1. BeSc2SiN4 (I-42m), on the lattice of BeAl2SiN4: mBJ hole effective mass (harmonic mean over directions) 1.394 mₑ
2. BaSrGe2Se4 (P2/m, No. 10): PBEsol atomic volume 27 Å³ per atom
3. Mg6SnSiO2 (P4/mmm, No. 123): SevenNet-l3i5 (machine-learned potential) atomic volume 16 Å³ per atom
4. In2SeS (P21/m): rev-vdW-DF2 bulk modulus B 27 GPa
5. KMg4As3 (R-3m): MACE-MPA-0 (machine-learned potential) atomic volume 26 Å³ per atom
6. Li (I4/mmm): PBEsol Debye characteristic temperature from elastic data 386.0 K; vs expt.: Li (bcc, Im-3m): Debye temperature = 344 K
7. SnPdTe3Se (P3m1, No. 156): HSE12s density of states N(E) averaged over approximately EF ± 0.2 eV 0.373 states/eV per atom
8. In2PSb (P-4m2, No. 115), 3 GPa: PBEsol density of states N(E) averaged over approximately EF ± 0.2 eV 0.378 states/eV per atom, avg. Fermi velocity vF 10.08 10⁵ m/s
9. IrNiP (P4/nmm, No. 129): r2SCAN density of states N(E) averaged over approximately EF ± 0.2 eV 0.092 states/eV per atom, isotropic shear modulus μ (Hill approximation) 81.36 GPa, Hill-averaged Young's modulus 220.8 GPa, elastic tensor component C11 340.0 GPa, elastic tensor component C12 187.1 GPa, elastic tensor component C13 205.8 GPa
10. HgGeS (P3m1, No. 156): r²SCAN+rVV10 median energy of optical transitions 3.288 eV
11. CrAg3 (Pm-3m): PET-OMat-S (machine-learned potential) longitudinal acoustic velocity (polycrystalline average) 3.663 km/s, aggregate shear-wave velocity VS 1.819 km/s, Debye characteristic temperature from elastic data 233.8 K
12. Y2TaNbO8 (P2), on the lattice of In2TaNbO8: DD-RSH-CAM onset energy of strong light absorption (abs. coeff. 10/μm) 6.902 eV, optical reflectance for 589 nm light 11.13 %, optical constant n at 589 nm 2.001, imaginary refractive index (589 nm) 0.000, optical constant n at 193 nm 2.459, imaginary refractive index (193 nm) 0.000
13. PbSc2ZrO6 (R32, No. 155): r2SCAN hole effective mass (harmonic mean over directions) 3.004 mₑ
14. HgZn5S5Se (P3m1, No. 156): LDA hole effective mass (harmonic mean over directions) 0.423 mₑ, isotropic shear modulus μ (Hill approximation) 30.27 GPa, Hill-averaged Young's modulus 80.45 GPa, elastic tensor component C11 117.0 GPa, elastic tensor component C12 59.18 GPa
15. Ag6Si2O7 (C2/m, No. 12): r²SCAN+rVV10 (remark: doubtful: it includes the strain energy of another functional's geometry) ΔHf -1.3 eV per atom
16. LaZr2Al (Cmcm): HSE06 density of states N(E) averaged over approximately EF ± 0.2 eV 0.970 states/eV per atom
17. Cu7Ag (P-6m2, No. 187): r2SCAN atomic volume 12 Å³ per atom
18. C4H16Cl6N2Pt (Immm, No. 71), ε_[100] = -2.4%, uniaxial: HSE06+D3(BJ) (remark: doubtful) average electron effective mass 1.40 mₑ
19. Sn2GePb (I-42d, No. 122): SevenNet-0 (machine-learned potential) atomic volume 36 Å³ per atom
20. Cd5OTe4 (I-4m2): r2SCAN atomic volume 30 Å³ per atom
21. W2NiPt (I4/mmm, No. 139): r2SCAN atomic volume 14 Å³ per atom
22. Sc4InGa2N7 (R-3m, No. 166), 4.5 GPa: PBEsol atomic volume 11 Å³ per atom
23. CuZr (Pm-3m, No. 221), +4.5% uniaxial deformation along [111], cell otherwise fixed: MEAM (force field) lowest zone-center optical phonon frequency (negative if imaginary) 148.5 cm^-1
24. In4AlN5 (Cm, No. 8), -1.5% (001) biaxial strain: PBEsol atomic volume 14 Å³ per atom
25. Al3VO7 (R3m): r2SCAN (remark: doubtful) average electron effective mass 5.71 mₑ
26. ZrSnSe2Te2 (P2/m, No. 10): rev-vdW-DF2 bulk modulus B 30 GPa
27. CaPdP (P63/mmc, No. 194): PBEsol bulk modulus B 89 GPa
28. Ba2CuAgSb2 (P-6m2, No. 187), +2% uniaxial deformation along [11-20], cell otherwise fixed: MS2 calculated bandgap energy 0.0 eV
29. NbW2S5Te (Cm, No. 8), -0.5% (010) biaxial strain: GFN1-xTB (tight binding) atomic volume 17 Å³ per atom
30. BaPbTe2 (P4/mmm, No. 123): PBEsol isotropic shear modulus μ (Hill approximation) 18.25 GPa, Hill-averaged Young's modulus 47.02 GPa, elastic tensor component C11 63.90 GPa, elastic tensor component C12 39.81 GPa, elastic tensor component C13 8.70 GPa
31. NbWCo9Cu (R3m, No. 160): HSE06 (remark: doubtful: the cell isn't fully relaxed) density of states N(E) averaged over approximately EF ± 0.4 eV 0.430 states/eV per atom, spin polarization near the Fermi level 25.19 %, max. atomic spin moment ms 2.098 μ_B
32. CoFe5 (Amm2, No. 38), ε_[100] = +0.8%, uniaxial: PBEsol (remark: doubtful) atomic volume 10 Å³ per atom